orthorhombic barium difluoride, (001) surface, film thickness 8.0 Å; HSE03; EA 0.84 eV
MoSSe (Cm), sheet, 1 layer; DFT (LDA) (remark: doubtful); EA 4.03 eV
wurtzite InN (P63mc), (11-20) surface, 9.0 Å film; DFT-PBE; EA 4.95 eV [experimental value: InN (P63mc): electron affinity = 5.8 eV (approximate)]
ordered InSbSe1.5Te1.5 (Cm, no. 8), atomically thin sheet, N = 2 layers; HSE06@PBE; EA 4.78 eV
silicon(IV) sulfide (SiS2), atomically thin sheet; DFT-HSE06; EA 2.75 eV
PbTiCl3I3 (P3), sheet, 2 layers; DFT (LDA) (remark: doubtful); EA 5.33 eV
ordered GaP0.5As0.5 (P3m1, no. 156), (11-20) surface, film thickness 5.9 Å; HSE06@PBE; EA 4.33 eV
Ga3AsSb2 (I-4m2, no. 119), (100) surface, film thickness 6.3 Å; DFT-r2SCAN; EA 4.61 eV
ordered Sn0.25Si0.25Ge0.5 (Fmm2, no. 42), (010) surface, 4.9 Å film with H-terminated surfaces; DFT-PBEsol; EA 3.68 eV
SnGe2SeTe2 (P3m1, no. 156), (11-20) surface, film thickness 4.2 Å; DFT-r2SCAN; EA 3.91 eV
Cd2ZnCl6 (C2/m, no. 12), atomically thin sheet, N = 2 layers; DFT (LDA); EA 4.49 eV
lead monoselenide (PbSe) (Cmcm, no. 63), atomically thin sheet, N = 3 layers; rev-vdW-DF2; EA 3.68 eV [experimental value: PbSe (Fm-3m): electron affinity = 4.2 eV]
pyrite-type osmium diselenide, (001) surface, film thickness 11.9 Å; DFT-PBEsol; EA 4.71 eV
ordered Ga0.2Al0.8P0.8As0.2 (Cm, no. 8), (010) surface, film thickness 7.9 Å; HSE06@PBE; EA 3.97 eV
GeBi2Te4 (R-3m), sheet, 2 layers; DFT-HSE06; EA 4.29 eV
Ba2TiO4 (I4/mmm), (001) surface, 6.7 Å film; DFT-PBE; EA 1.42 eV
hafnium germanate (HfGeO4) (Cmmm, no. 65), (100) surface, film thickness 16.5 Å; DFT-r2SCAN; EA 6.48 eV
phenacite-type trigermanium tetranitride, (0001) surface, film thickness 4.6 Å; DFT-PBE; EA 5.59 eV
KO3Br (R3m), (11-20) surface, 11.8 Å film; DFT-HSE06; EA 1.88 eV
ordered W0.5Mo0.5S1.5Se0.5 (Pm, no. 6), atomically thin sheet, layer number N = 1; PBE+rVV10L (remark: doubtful); EA 4.18 eV
rock-salt yttrium(III) nitride, (001) surface, film thickness 7.4 Å; PW91; EA 2.82 eV
Sb2SeS2, sheet; DFT-PBE; EA 5.22 eV
CrI2 (Cmc21), sheet, 1 layer; r2SCAN+rVV10; EA 4.34 eV
ordered InSe0.5S0.5 (Pmn2_1, no. 31), (100) surface, film thickness 8.2 Å; DFT (LDA); EA 4.63 eV
Li4OI2 (I4/mmm), sheet, 3 layers; HSE06@PBE; EA 1.31 eV
molybdenum(IV) selenide (MoSe2), atomically thin sheet; r2SCAN+rVV10; EA 4.01 eV
LiCaP (P-62m, no. 189), (10-10) surface, film thickness 18.0 Å; DFT (LDA); EA 2.12 eV
rock-salt ZnO (Fm-3m), (001) surface, 8.5 Å film; PBEsol+D3(BJ); EA 3.77 eV [experimental value: ZnO (wurtzite, P63mc): electron affinity = 4.57 eV (298 K)]
K4PtPd (R-3m, no. 166), (11-20) surface, film thickness 10.7 Å; HSE06@PBE; EA 1.98 eV
Hf3Se5S, Te substituting for S in a sheet, 1 in 4; optB88-vdW; EA 5.12 eV
PbTiCl6 (R3, no. 146), atomically thin sheet, layer number N = 1; DFT-PBEsol (remark: doubtful); EA 5.53 eV
indium monoantimonide (InSb), (110) slab, roughly 9 Å in thickness, outermost Sb sites occupied by P; DFT-PBEsol; EA 4.35 eV